niobium oxide diiodide (NbOI$_{2}$) (space group C2, #5), two-dimensional structure, number of layers: 1 / r²SCAN+D3(BJ) / mean distance to the nearest neighbour 2.333 Å / height between the outermost atoms 4.596 Å / lattice constant a 3.906 Å / lattice constant b 7.519 Å
AuCu3-type YIn3 (space group Pm-3m), (111) surface, 7.9 Å film / rVV10 (remark: doubtful: it includes the strain energy of another functional's geometry) / surface energy 0.8 J/m2
CoAu$_{3}$Cu$_{2}$Sn$_{6}$ (space group P-3m1, #164), (10-10) surface, d$_{slab}$ = 10.8 Å / r2SCAN / density of states within about 0.2 eV of the Fermi level 0.506 states/eV per atom
BAl2As2Sb (space group Imm2), (100) surface, 7.8 Å film / LDA / calculated smallest direct gap 0.737 eV
CdHgS$_{2}$ (space group R3m, #160), neutral Cd-site vacancy, 28-atom simulation cell, with respect to the elemental phases / LDA (remark: doubtful: it includes the strain energy of another functional's geometry) / formation energy 3.8 eV
trirutile-type magnesium tantalate / MS2 (remark: doubtful: it includes the strain energy of another functional's geometry) / formation energy -3.0 eV/atom
La$_{5}$LuO$_{9}$ (space group Cm, #8), O-site N (site 2 of 9), 11.1% N-doped / PBEsol (remark: doubtful) / largest spin moment on one atom 0.489 μB
TiVO$_{4}$ (space group Cmmm, #65), (010) surface, d$_{slab}$ = 9.9 Å / SevenNet-l3i5 (machine-learned potential) / surface energy 0.5 J/m2
rock-salt magnesium sulfide, (001) surface, d$_{slab}$ = 15.7 Å / MACE-MPA-0+D3(BJ) (machine-learned potential) / surface energy 0.7 J/m2
MgCdTe$_{2}$ (space group R3m, #160), (11-20) surface, d$_{slab}$ = 4.6 Å / LAK / calculated smallest direct gap 2.757 eV
Ta$_{2}$TiCN$_{2}$ (space group Pm, #6), C-site B, 16.7% B-doped / PBEsol / density of states within about 0.4 eV of the Fermi level 0.406 states/eV per atom
rhombohedral Fe$_{2}$S$_{3}$O$_{12}$, Fe-site Co (site 2 of 2), 1-in-4 replacement / PBE (remark: doubtful: it includes the strain energy of another functional's geometry) / substitution energy 1.6 eV